Computed values

bare β-Si3N4(10-10), surface N atom (bonded to 2 Si, and to Si of the adsorbate; level with the adsorbate-free surface's top heavy atom) beside reacted SiMe3Cl (split into C3H9Si (on N) and Cl (on Si)), coverage 0.76 per nm²
functional: PBEsol ΔSCF on r2SCAN+rVV10 geometries
remark: its lab check passed, but had no case like this; other products may be lower
core-level N 1s binding energy (from the vacuum level of the adsorbate-free surface, calibrated to one measured line): 403.07 eV
core-level N 1s binding-energy shift (relative to the substrate's own line): -0.59 eV

low-cristobalite SiO2 (101) facet terminated by single silanols at 4.9/nm², N atom (in C10H24N3O3W; bonded to 2 C and W) of the adsorbed product of the step O-W(NtBu)2(NMe2)* + O3 → O-W(NtBu)2(NMeCH2-OOOH)* (earlier: W(NtBu)2(NMe2)2 binds at O-H and loses NMe2 as HNMe2), coverage 0.61 × 10¹⁴ cm⁻²
functional: r2SCAN ΔSCF on r2SCAN+rVV10 geometries
remark: its lab check passed, but had no case like this; the product may have lower forms
core-level N 1s binding energy (from the vacuum level of the adsorbate-free surface, calibrated to one measured line): 404.20 eV

a-HfO2 (6.7 OH/nm²), N atom (bonded to 2 C and Mo; one of 2 alike) of intact adsorbed Mo(NMe2)4, coverage 0.84 × 10¹⁴ cm⁻²
functional: HSE06 ΔSCF on r2SCAN+rVV10 geometries
remark: its lab check passed, but had no case like this; one small patch, and a learned potential made the glass; a lower magnetic state wasn't used; at best metastable, as a reacted form is lower
core-level N 1s binding energy (from the vacuum level of the adsorbate-free surface, calibrated to one measured line): 402.55 eV

fully NH-covered TiN(111), with NH on the N sites that continue the bulk lattice, surface N atom (bonded to 3 Ti, and to Ti of the adsorbate; level with the adsorbate-free surface's top heavy atom) beside the adsorbed product of the step N-Ti(NEtMe)3* + NH3 → N-Ti(NH2)(NEtMe)2* + HNEtMe (earlier: Ti(NEtMe)4 binds at N-H and loses NEtMe as HNEtMe), coverage 1.08 × 10¹⁴ cm⁻²
functional: r2SCAN ΔSCF on r2SCAN+rVV10 geometries
remark: its lab check passed, but had no case like this; an idealized termination; the product may have lower forms
core-level N 1s binding energy (from the Fermi level, calibrated to one measured line): 395.92 eV
core-level N 1s binding-energy shift (relative to the substrate's own line): -1.29 eV
initial-state part of the N 1s shift (relative to the substrate's own line): -1.25 eV
final-state (screening) part of the N 1s shift (relative to the substrate's own line): -0.04 eV